{"formula": "amorphous In-Ga-Zn-O (In:Ga:Zn = 2:1:2)", "case": "Zn atom (bonded to 4 O; 3.82 Å from the defect) at an O vacancy holding two H (charge 0; as two H on metals; the missing O was bonded to 1 In, 1 Ga and 1 Zn; nearest metals Ga at 1.7 Å, Zn at 2.1 Å, In at 2.2 Å, Zn at 3.4 Å and Ga at 3.5 Å)", "xc": "LAK on r2SCAN geometries", "remark": "such values missed their lab check; a learned potential made the glass; the sign means little, as η is near 1", "C_Q(⁶⁷Zn) [MHz]": -22.1}
{"formula": "CdTe (F-43m) with Al on 1.56% of the Cd sites (2.3×10²⁰ cm⁻³)", "case": "periodic array of neutral dopants, at the undoped r2SCAN+rVV10 lattice, no spin-orbit coupling", "xc": "TASK on r2SCAN geometries", "remark": "not checked against measurements", "electron Fermi energy referenced to the conduction band edge [eV]": 0.654}
{"formula": "the reaction AlH3(N(CH3)3)* → AlH2(N(CH3)3)* + H* on Ru(0001) precovered with 9.8 O per nm²", "case": "1.02 nm² cell", "xc": "optB88-vdW//rev-vdW-DF2", "remark": "the same calculation in rev-vdW-DF2 missed its lab check on clean surfaces' barriers; the layer rearranges into a higher form than its reference, and a lower one may exist", "coverage-induced shift of the transition-state energy from its clean-surface value, both relative to the gas phase [eV]": 0.85}
{"formula": "amorphous oxide of In and Ga in the atomic ratio 1:1", "case": "O atom (bonded to 2 In and 1 Ga; 2.83 Å from the defect) at an O vacancy holding two H (charge +2; as one H on metal and a hydroxyl; the missing O was bonded to 3 In and 1 Ga; nearest metals In at 2.0 Å, In at 2.2 Å, Ga at 2.4 Å, In at 2.8 Å and In at 3.8 Å)", "xc": "HSE06 on r2SCAN geometries", "remark": "such values missed their lab check; a learned potential made the glass", "¹⁷O quadrupole coupling C_Q (eQV_zz/h) [MHz]": 5.47}
{"formula": "I-modified H-Si(111) (originally one H on each top Si, 2.6 I/nm² in place of H)", "case": "recoil ejection of I from the surface, PKA: outermost I with 1 I–Si bond to the surface, E_PKA = 4.287 eV, direction: outward normal, cell: 1.15 nm², temperature: 0 K, one trajectory", "xc": "r2SCAN molecular dynamics", "outward normal displacement of I at t = 20.59 fs [Å]": 0.51, "outward normal displacement of I at t = 44.79 fs [Å]": 1.03, "outward normal displacement of I at t = 73.39 fs [Å]": 1.53, "outward normal displacement of I at t = 108.59 fs [Å]": 2.00, "outward normal displacement of I at t = 159.19 fs [Å]": 2.51}
{"formula": "Ti₂CN", "sg": "No. 141", "case": "oxygen in an interstitial position (Oᵢ), most stable site, O takes a site of N and pushes that atom out, O next to 6 Ti and 1 C, one N atom moved from its own site to a site of C, host C displaced off the lattice sites, O taken from O2 gas", "xc": "PBEsol on rescaled r2SCAN geometries", "remark": "not checked against measurements; the lowest interstitial has a host atom off its site, which may take a high barrier to reach; in the undisturbed crystal it would dissolve less, bind to vacancies much more strongly and perhaps move faster", "solution energy without ZPE correction [eV]": 0.37, "zero-point-corrected dissolution energy (zero-point term from r²SCAN) [eV]": 0.39}
{"formula": "BeSe (beryllium selenide)", "sg": "No. 216", "case": "under uniaxial tension along [100], all other stress components relaxed", "xc": "r²SCAN", "true tensile stress at 1% strain [GPa]": 1.06, "true tensile stress at 2.5% strain [GPa]": 2.68, "true tensile stress at 5% strain [GPa]": 5.46, "true tensile stress at 7.5% strain [GPa]": 8.30, "true tensile stress at 10% strain [GPa]": 11.1, "true tensile stress at 12.5% strain [GPa]": 13.9}
{"formula": "cubic diamond (carbon)", "case": "beryllium on a lattice site neighboring silicon on a lattice site (Be_{C}–Si_{C}), charge -1, spin 1/2, about C3v symmetry, nucleus: C with 4 C at 1.53 to 1.55 Å, 4.95 Å from the atom with the most spin, mean of 3 alike", "xc": "PBEsol on HSE06 geometries", "¹³C isotropic hyperfine parameter a_iso [MHz]": 19.1, "dipolar part of the ¹³C hyperfine interaction, (A∥ − A_iso)/2 [MHz]": 1.91, "Voronoi atomic spin population ρ [electrons]": 0.017}
{"formula": "3C-silicon carbide", "sg": "No. 216", "case": "lead incorporated on the carbon sublattice (Pb_{C}), charge state +3, 3 unpaired electrons, free-carrier scattering neglected", "xc": "r2SCAN + T-matrix and Boltzmann transport", "remark": "this method missed its lab check on dopants that give free carriers; the defect's scattering is probably a little low; leaves out scattering by the defect's spin or reorientation", "lattice thermal conductivity κL (300 K, 1e17 defects/cm³) [W m-1 K-1]": 502, "lattice thermal conductivity κL (300 K, 1e18 defects/cm³) [W m-1 K-1]": 480, "phononic thermal conductivity at 300 K with 1 × 10¹⁹ defects per cubic centimetre [W m-1 K-1]": 368, "κ_latt(300 K) at a defect concentration of 1×10²⁰ cm⁻³ [W m-1 K-1]": 149}
{"formula": "amorphous oxide of In and Ga in the atomic ratio 1:5", "case": "Ga atom (bonded to 5 O; to 4 O without the defect; 2.79 Å from the defect) at interstitial H (charge -1; as a hydroxyl; nearest metals Ga at 2.4 Å, Ga at 2.6 Å, Ga at 2.7 Å, Ga at 2.7 Å and Ga at 2.8 Å)", "xc": "r²SCAN", "remark": "not checked against measurements; a learned potential made the glass; metals trap two of the electrons, and in HSE06 such forms are almost never as stable as charge +1; without the cell's charged background, about 0.2 eV higher per unit of positive charge; with the core hole its sign may differ", "initial-state ΔBE(Ga 1s) vs. the Ga mean in the defect-free film [eV]": 0.15, "Ga 1s binding energy shift in the initial-state approximation, relative to the same atom without the defect [eV]": 0.14}
{"formula": "a-InGaZnO₄ surface at a coverage of 6.9 OH/nm²", "case": "band of the antisymmetric Zn-O stretch of O bonded to Al and two Zn (one mode per cell) at the reacting site after the step O-AlCl2* + H2O → O-AlCl(OH)* + HCl (earlier: AlCl3 monomer binds at O-H and loses Cl as HCl), in-plane cell area of 1.2 nm²", "xc": "PBEsol", "remark": "not checked against measurements; one small patch, and a learned potential made the glass; the product may have lower forms; rough, from few k-points", "integrated IR absorption intensity per cell, summed over both in-plane polarisations [km/mol]": 170}
{"formula": "dissociation step *SiFN(CH₃)₂ → *N(CH₃)₂ + *SiF on the (0001) facet of Ti₅Si₃ terminated by both Si and Ti", "xc": "r2SCAN+rVV10//rev-vdW-DF2", "remark": "not checked against measurements; run without spin, with rev-vdW-DF2's change with spin added; the program warned about an electronic state", "reaction energy E_rxn, non-interacting separate adsorbates [eV]": 0.21}
{"formula": "O_i near the interfaces of the ZrO₂/SiO₂/Si(001) stack", "case": "0.2 Å into the amorphous SiO2 from interface 3, the second interface of SiO2 with ZrO2, bonded to 1 O + 2 Zr at charge 0, bonded to 2 Zr at charge -2, Fermi level at the VBM of Si, against O2 molecules", "xc": "r²SCAN", "remark": "one site in one model; the defect moves or rebonds away from this site; not converged with the cell's size; its depth differs with its charge; not checked against measurements", "formation energy, charge state -1 [eV]": 0.08, "formation energy, charge state -2 [eV]": -1.42}
{"formula": "IrO₂ (iridium oxide)", "sg": "No. 136", "case": "Bᵢ migration, slowest diffusion direction, parallel to the (001) plane", "xc": "RPBE + harmonic transition-state theory on rescaled r2SCAN geometries and vibrations", "remark": "not checked against measurements; most of the impurity would be trapped at vacancies, so a measured diffusivity would be lower", "log10 diffusivity (m²/s, T = 100 °C)": -41.1, "log10 diffusivity (m²/s, T = 400 °C)": -25.5, "log10 diffusivity (m²/s, T = 800 °C)": -18.2, "activation energy for diffusion from the Arrhenius slope at 400 °C [eV]": 2.60, "log₁₀[D₀/(m² s⁻¹)] at 400 °C": -6.0}
{"formula": "B1 lead sulfide", "case": "tellurium incorporated on the sulfur sublattice (Te_{S}), each chemical potential set to the energy per atom of the pure element", "xc": "rev-vdW-DF2 with HSE06 band edges", "remark": "not checked against measurements", "formation energy with the Fermi level at midgap [eV]": 0.83, "most stable charge state with the Fermi level at midgap [e]": 0.00}
{"formula": "clean β2(2×4) reconstruction of InAs(001)", "case": "reaction Al(CH3)3(g) → Al(CH3)2* + CH3* (dissociative adsorption) at the two atoms of one dimer (bare As and bare As), one of the top dimers, in-plane cell area 2.96 nm²", "xc": "r2SCAN+rVV10", "remark": "not checked against measurements", "pre-reaction adsorption energy, negative when bound [eV]": -1.02, "E(product) − E(separated reactants) [eV]": -0.12, "reaction energy ΔE, separated reactants → product, at the most favorable site found [eV]": -0.67}